First-principles data

Calculations on the etch step (*Si)2(*SiH)SiH + CF2(g) → (*Si)2SiH-CF2-*SiH (CF2 inserting into the Si-Si dimer bond) on Si(100)-(2×1), with one H on each dimer atom (1.18 nm² cell) with r2SCAN+rVV10 yield a length of the new Si-C bond in the product (shorter of two) of 1.94 Å and a length of the new Si-C bond in the product (longer of two) of 1.94 Å.

Calculations on gaseous WClF5 with ωB97X-D3(BJ) yield a net dipole moment of 0.76 D.

With harmonic transition-state theory on r2SCAN+rVV10//rev-vdW-DF2, we obtain for splitting of chemisorbed AlH2I into adsorbed AlHI and a hydrogen adatom on Al-terminated Al3Ti(110) (remark: the same calculation in rev-vdW-DF2 missed its lab check on barriers) a log10(kf/s⁻¹) at 200 °C of 9.3, a log10(kf/s⁻¹) at 300 °C of 10.0, a log10(kf/s⁻¹) at 400 °C of 10.6, a log₁₀(k_−1/s⁻¹), reverse step, per site with θ = 1 for each reacting adsorbate, T = 300 °C of 10.3 and a log10 of the reactive sticking coefficient at 300 °C of 0.0.

Calculations on the gas-phase dissociative ionization e⁻ + GaCl2(NEt2) → GaCl2⁺ + NEt2 + 2 e⁻ with PBE0-D3(BJ)//ωB97X-D3(BJ) (remark: not checked against measurements) yield a reaction threshold energy from thermochemistry at 0 K of 11.16 eV.

Calculations on L21 Rh2CuSn with LAK (remark: not checked against measurements) yield a Sharvin conductance per unit area through the (001) plane of 0.588 ×10¹⁵ S/m², a Sharvin conductance per unit area through the (110) plane of 0.540 ×10¹⁵ S/m², a Sharvin conductance per unit area through the (111) plane of 0.559 ×10¹⁵ S/m² and an average Sharvin conductance per unit area over all plane orientations of 0.560 ×10¹⁵ S/m².

With r2SCAN-D4//ωB97X-D3(BJ), we obtain for the polar dissociation of an isolated AlH2Br molecule to AlH2⁺ and Br⁻ by electron impact (remark: not checked against measurements) a reaction threshold energy from thermochemistry at 0 K of 8.34 eV.

With transition-state theory on optB88-vdW//r2SCAN+rVV10 (no better than guessing on published processes), we obtain for the initial uptake of bis(ethylcyclopentadienyl)ruthenium after the inhibitor pyridine (100 Pa; a layer with a one-molecule gap in each cell wherever it stays) on bare Mo(110) against SiOCH (modelled by methylated amorphous SiO2 with 2.8 Si-CH3 and 1.4 OH per nm²) (gas-phase precursor at a pressure of 10 Pa) (remark: r2SCAN+rVV10 missed its lab check on sticking probabilities; first steps on ideal surfaces, not a film's selectivity; one patch of a glass that a learned potential made; the limits are for a further step that takes 1 s or no time; the slab may have a lower form; this approach missed its lab check on selectivity; uptake on Mo(110) may be too high; uptake on SiOCH may be too high) a lower bound on the orders of magnitude by which uptake is faster on Mo(110) than on SiOCH at 150 °C of 11.0 and an orders of magnitude by which uptake on Mo(110) is faster than on SiOCH at 150 °C, upper limit of 14.7.

Calculations on As on F's site in CaF2 [Fm-3m] with DD-RSH-CAM yield a r_min(As–F), charge state q = +2 of 1.83 Å, a magnitude of the As displacement from its lattice site for defect charge +2 of 1.71 Å, a r_min(As–F), charge state q = 0 of 2.15 Å, a magnitude of the As displacement from its lattice site for defect charge 0 of 1.68 Å, a r_min(As–Ca), charge state q = -1 of 2.64 Å and a magnitude of the As displacement from its lattice site for defect charge -1 of 0.44 Å.